Calculated properties

r2SCAN predicts that CrB-type YSi (evaluated at temperature T = 300 K) has a cubic anharmonic force as a percentage of the harmonic force at classical thermal displacements of 15, a four-phonon percentage of the total scattering rate of heat-carrying phonons of 3 and a coherences' conductivity κ_C as a percentage of total lattice thermal conductivity of 0.00.

r2SCAN+U predicts that B2 Ni1 O6 Sn1 (R-3) (evaluated at temperature T = 600 K) has a cubic anharmonic force as a percentage of the harmonic force at classical thermal displacements of 17, a four-phonon percentage of the total scattering rate of heat-carrying phonons of 8 and a coherences' conductivity κ_C as a percentage of total lattice thermal conductivity of 5.

r2SCAN predicts that Cu3 La1 S3 (P-31m) (evaluated at temperature T = 300 K) has a cubic anharmonic force as a percentage of the harmonic force at classical thermal displacements of 23, a four-phonon percentage of the total scattering rate of heat-carrying phonons of 28 and a coherences' conductivity κ_C as a percentage of total lattice thermal conductivity of 14.

r2SCAN+rVV10 gives Cu1 La1 Se2 (P2/m) (evaluated at temperature T = 300 K) a cubic anharmonic force as a percentage of the harmonic force at classical thermal displacements of 21, a four-phonon percentage of the total scattering rate of heat-carrying phonons of 13 and a coherences' conductivity κ_C as a percentage of total lattice thermal conductivity of 7.

r2SCAN gives Li6 O11 Sr3 Ta2 (Pmma) (evaluated at temperature T = 300 K) a cubic anharmonic force as a percentage of the harmonic force at classical thermal displacements of 18, a four-phonon percentage of the total scattering rate of heat-carrying phonons of 7 and a coherences' conductivity κ_C as a percentage of total lattice thermal conductivity of 24.

r2SCAN gives O1 Pr1 Sb1 Zn1 (P4/nmm) (evaluated at temperature T = 300 K) a cubic anharmonic force as a percentage of the harmonic force at classical thermal displacements of 20, a four-phonon percentage of the total scattering rate of heat-carrying phonons of 13 and a coherences' conductivity κ_C as a percentage of total lattice thermal conductivity of 3.

r2SCAN predicts that inverse spinel CuGa2O4 (Imma) (at 600 K) has a cubic anharmonic force as a percentage of the harmonic force at classical thermal displacements of 23, a four-phonon percentage of the total scattering rate of heat-carrying phonons of 9 and a coherences' conductivity κ_C as a percentage of total lattice thermal conductivity of 7.

r2SCAN gives Na1 Nb1 O2 (P63/mmc) (evaluated at temperature T = 300 K) a cubic anharmonic force as a percentage of the harmonic force at classical thermal displacements of 12, a four-phonon percentage of the total scattering rate of heat-carrying phonons of 6 and a coherences' conductivity κ_C as a percentage of total lattice thermal conductivity of 0.00.

r2SCAN gives Ba1 O6 Si1 Te1 (P-31c) (evaluated at temperature T = 600 K) a cubic anharmonic force as a percentage of the harmonic force at classical thermal displacements of 16, a four-phonon percentage of the total scattering rate of heat-carrying phonons of 8 and a coherences' conductivity κ_C as a percentage of total lattice thermal conductivity of 9.

r2SCAN+rVV10 gives Bi1 Mg2 Sb1 Sr1 (P3m1) (evaluated at temperature T = 300 K) a cubic anharmonic force as a percentage of the harmonic force at classical thermal displacements of 20, a four-phonon percentage of the total scattering rate of heat-carrying phonons of 10 and a coherences' conductivity κ_C as a percentage of total lattice thermal conductivity of 1.

r2SCAN+rVV10 gives Ba3 Cl1 Ga1 S4 (Pnma) (evaluated at temperature T = 300 K) a cubic anharmonic force as a percentage of the harmonic force at classical thermal displacements of 20, a four-phonon percentage of the total scattering rate of heat-carrying phonons of 9 and a coherences' conductivity κ_C as a percentage of total lattice thermal conductivity of 25.

r2SCAN gives scheelite-type SrCrO4 (evaluated at temperature T = 300 K) a cubic anharmonic force as a percentage of the harmonic force at classical thermal displacements of 14, a four-phonon percentage of the total scattering rate of heat-carrying phonons of 13 and a coherences' conductivity κ_C as a percentage of total lattice thermal conductivity of 12.